[optB86b-vdW on r2SCAN geometries] pentatitanium trisilicide [P63/mcm], substitutional Ru on the Si site (RuSi) (remark: not checked against measurements): solution energy (against bulk Ru and bulk Si) = 1.75 eV
[DFT-r2SCAN] one nitrogen atom introduced into the amorphous WN structure, mean across simulation boxes, uncorrected for zero-point motion (remark: not checked against measurements; a cell of the glass isn't fully settled; a saddle's energy may be too low, if the glass itself settled; one hop may have a higher saddle; leaves out a cell with no converged saddle; exchange with the host's own atoms wasn't searched, and may be easier; for H in metallic glasses such barriers are mostly above the measured ones; a learned potential made the glass): activation energy of permeation (per atom, from N2 gas) = 2.19 eV, activation energy of diffusion = 2.76 eV
[CCSD(T)//ωB97X-D3(BJ)] the gas-phase abstraction GeCl4 + SiCl3 → GeCl3 + SiCl4 (remark: the same calculation in ωB97M-V missed its lab check on activation energies; its basis overbinds saddles with such heavy atoms, so the barrier is probably too low): activation enthalpy at 298 K (from separated reactants, doublet path) = 33.6 kJ/mol
[scalar-relativistic r2SCAN] an isolated pair of neutral V and Mn atoms, lowest electronic state found, positive if the Mn end is positive: dipole moment (1.1 Å apart) = -1.12 D, dipole moment (1.2 Å apart) = -0.90 D, dipole moment (1.3 Å apart) = -0.79 D, dipole moment (1.4 Å apart) = -0.76 D, dipole moment (1.5 Å apart) = -0.79 D, dipole moment (1.6 Å apart) = -0.92 D
[scalar-relativistic CCSD(T)] isolated system of one neutral lutetium atom and one neutral bismuth atom, lowest-energy electronic solution found, head-on encounter, energy as ECM (remark: not checked against measurements; lacks spin-orbit coupling, which matters here): distance of closest approach (at 1 eV) = 2.153 Å, distance of closest approach (at 3 eV) = 2.050 Å, distance of closest approach (at 10 eV) = 1.846 Å, distance of closest approach (at 30 eV) = 1.593 Å, distance of closest approach (at 100 eV) = 1.295 Å
[DFT-PBEsol] zirconium trialuminide [I4/mmm], substitutional Mg on the Zr site (MgZr), ZrAl3 prototype, tI16 (remark: not checked against measurements): formation energy relative to that of Mg's most stable site (extreme Al-rich limit, where a native defect costs no energy) = 0.00 eV, formation energy relative to that of Mg's most stable site (extreme Zr-rich limit, where a native defect costs no energy) = 2.46 eV, formation energy relative to that of Mg's most stable site (chemical potentials midway between their two extremes) = 0.72 eV
[HSE06 on r2SCAN geometries] amorphous Ga2O3, Ga atom (bonded to 5 O; 3.92 Å from the defect) at an O vacancy (charge +2; the missing O was bonded to 3 Ga; nearest metals Ga at 2.1 Å, Ga at 2.4 Å, Ga at 3.0 Å, Ga at 3.2 Å and Ga at 3.5 Å) (remark: such values missed their lab check; a learned potential made the glass; the structure isn't a minimum in HSE06; includes a lasting rearrangement of the glass): quadrupole coupling C_Q of ⁷¹Ga = 10.2 MHz
[transition-state theory on r2SCAN+rVV10 (no better than guessing on published processes)] clean ruthenium (0001) versus OH-terminated amorphous SiO2 (4.1 OH/nm²), initial uptake of bis(acetylacetonato)dicarbonylruthenium after the inhibitor aniline (100 Pa; a layer with a one-molecule gap in each cell wherever it stays), at 10 Pa precursor (remark: this method missed its lab check on sticking probabilities; first steps on ideal surfaces, not a film's selectivity; one patch of a glass that a learned potential made; the limits are for a further step that takes 1 s or no time; the slab has a lower form; this approach missed its lab check on selectivity; uptake on Ru(0001) may be too high; uptake on SiO2 is rough): lower limit of log10 of the uptake rate on Ru(0001) over that on SiO2 (150 °C) = 5.9, upper limit of log10 of the uptake rate on Ru(0001) over that on SiO2 (150 °C) = 11.0
[PBE0-D3(BJ)//ωB97X-D3(BJ)] gas-phase dissociation Ru(EtCp)(dmpd) → Ru(EtCp) + dmpd, dmpd: 2,4-dimethylpentadienyl (remark: not checked against measurements): bond dissociation energy at 0 K = 5.10 eV
[r2SCAN+rVV10] hydrogenated a-C containing 36 atom % H (C96H54 supercell), one H2O molecule, transition structure at the limiting constriction of one cell, ring size 17 (all C), centered 1.56 Å from the closest atom of the pristine network, guest–host d_min = 1.92 Å for O···H (remark: the glass is a bond-switching model; for the intact gas, which may also react with the glass): harmonic wavenumber of the guest with the glass held still (7th highest mode) = 310 cm-1, harmonic wavenumber of the guest with the glass held still (8th highest mode) = 280 cm-1
[PBEsol ΔSCF on r2SCAN geometries] MgO [Fm-3m], Al on Mg's site next to interstitial H, charge 0, atom: Al with 6 O at 1.79 to 2.02 Å, part of the defect (remark: such values missed their lab check, which had only other elements): core-level Al 2p binding-energy shift (relative to Al on Mg's site at charge +1) = -0.73 eV
[DLPNO-CCSD(T)/CBS//B3LYP-D4 plus ωB97M-V/SMD solvation with no outer waters and a literature proton hydration energy] the aqueous half-reaction [Pd(OH)2(H2O)4]²⁺ + 2 e⁻ ⇌ [Pd(OH)2(H2O)2] + 2 H2O (remark: the same calculation in ωB97M-V/SMD missed its lab check; the method's mean absolute error on like measurements is 0.29 V): standard reduction potential vs SHE = 1.73 V
[DFT-PBEsol] LuSi [Cmcm], interstitial Lu (remark: the same calculation in r2SCAN missed its lab check on diffusion in compounds; its lowest form is Lu on Si's site plus Si interstitial): migration barrier (along a) = 0.93 eV, activation energy of diffusion, formation plus migration (along a, stoichiometric crystal at 300 °C) = 7.32 eV, migration barrier counted from the lowest metastable state on its path (along a) = 0.88 eV, migration barrier (along b) = 1.72 eV, activation energy of diffusion, formation plus migration (along b, stoichiometric crystal at 300 °C) = 8.10 eV, migration barrier counted from the lowest metastable state on its path (along b) = 1.67 eV
[PBE0-D3(BJ)] gas-phase reaction Te(NEtMe)2 + H2O → Te(NEtMe)(OH) + HNEtMe (remark: not checked against measurements; the barrier from the reactants' complex may be much higher): activation enthalpy at 298 K (one step, from separated reactants) = 25.0 kJ/mol, activation entropy at 298 K and 1 bar (one step, from separated reactants) = -153 J/(mol K)
[HISS] silicon, Al interstitial (Al_i), μ_tot(q = +2) = 1 μB, μ_tot(q = +1) = 0 μB: mass-weighted displacement ΔQ between the charge states (+2/+1) = 0.27 amu^½ Å, largest displacement of an atom between the charge states (+2/+1) = 0.01 Å
[PBEsol ΔSCF on HSE06 geometries] Si4O5N2 on (001) silicon, Si atom (bonded to 4 Si at 2.34 to 2.58 Å; 0.7 Å from the defect's centre; 4.5 Å into the Si from the interface) at a Si vacancy (charge -1; spin moment 1 μB; 5.1 Å into the Si from the interface) in a stack (remark: atoms' shifts narrowly missed their lab check; one small model of the interface; atoms move off their sites; the defect has rebonded away from its first site; includes a move of the unpaired electrons, which photoemission may not show; the frozen core made Si's shifts 12% too large in test molecules): final-state (screening) part of the Si 2p shift (relative to the mean line inside the Si without the defect) = -0.25 eV
[r2SCAN+rVV10] H2O adsorbed on bare amorphous HfO2, coverage 0.84 per nm², intact (remark: one small patch, and a learned potential made the glass; at best metastable, as a reacted form is lower in r2SCAN+rVV10): shortest bond from adsorbate O to surface Hf = 2.19 Å, shortest hydrogen bond (O-H···O, from the adsorbate's H to the acceptor) = 1.52 Å, largest change in O-H bond length on adsorption = 0.076 Å
[ωB97M-V//ωB97X-D3(BJ)] gas-phase ligand exchange Pt(acac)2 + Al(CH3)3 → Pt(acac)(CH3) + Al(acac)(CH3)2, acac: acetylacetonate (remark: not checked against measurements; DFT didn't confirm the whole path; part of the path wasn't followed, so the barrier may be higher): transition-state enthalpy at 298 K (relative to the separated reactants, singlet path) = -19.9 kJ/mol
[rev-vdW-DF2] BHN(C(CH3)(NCH3))(CH3)* → BN(C(CH3)(NCH3))(CH3)* + H* on the Co(0001) surface (remark: not checked against measurements): reaction energy (each species adsorbed separately) = -0.27 eV
[DFT-r2SCAN] indium phosphide [F-43m], under (111)[-1-12] shear, all other stress components relaxed: strain normal to the plane (at 21% shear strain) = 1.1 %, strain normal to the plane (at 24.5% shear strain) = 1.6 %, strain normal to the plane (at 28% shear strain) = 2.1 %
[rev-vdW-DF2] reaction 1/5 Mo3Si(s) + MoCl4(g) → 8/5 MoCl2(s) + 1/5 SiCl4(g) (remark: this method missed its lab check, putting depositions too far uphill): electronic reaction energy = -2.30 eV, reaction free energy with each gas at 1 bar (200 °C) = -1.29 eV, reaction free energy with each gas at 1 bar (300 °C) = -1.09 eV, reaction free energy with each gas at 1 bar (400 °C) = -0.89 eV
[one-shot HSE06 on r2SCAN+rVV10 orbitals and geometries] free-standing Hf0.5Zr0.5O2 slab (parent phase: polar orthorhombic Pca21, orientation: (101), cation layers: 8), polar axis: c, ordering: alternate Hf/Zr planes, surface substitution: O → 2 F, count on each face: 3 per 37 Å² cell (remark: not checked against measurements; the k-mesh can miss a band edge): electron affinity (from the bulk band edge, polarization's positive face) = 3.93 eV, electron affinity (from the bulk band edge, polarization's negative face) = 4.88 eV
[transition-state theory on rev-vdW-DF2//r2SCAN+rVV10] bare tungsten(110), reaction Hf(NO3)4 → HfN4O12* (with its ring open) at a full inhibitor layer of acetic acid (bound by AcOH → C2H3O2* + ½ H2; 7.4 per nm²), less one molecule per cell,, 1.48 nm² slab cell, gas phase at 10 Pa (remark: not checked against measurements; a higher saddle may lie on the way; an unconfirmed saddle; the adsorbed precursor is ionized, so this holds only at about one per cell; the inhibitors move aside, over an unknown barrier; with estimated vibrations): log10 of the rate constant of the reaction from the adsorbed state in s⁻¹ (250 °C) = 12.2
[LAK on r2SCAN geometries] bulk SnO2 (P42/mnm) in which Ce substitutes for 6.25 mol% of the Sn (dopant density 1.7×10²¹ cm⁻³), periodically repeated neutral dopants, lattice constants fixed at the undoped r2SCAN values, no SOC (remark: not checked against measurements): band velocity relative to the undoped band's (corrected for the array's band folding, conduction band, at the level that one electron per dopant would reach) = 0.96, spectral weight kept by the unfolded band (conduction band, at the level that one electron per dopant would reach) = 78 %, share of the band on Ce (conduction band, at the level that one electron per dopant would reach) = 5.7 %, share of the band on the replaced atom before doping (conduction band, at the level that one electron per dopant would reach) = 3.4 %